[r²SCAN] samarium pyrogermanate (space group Fd-3m): ΔH_f = -2.8 eV per atom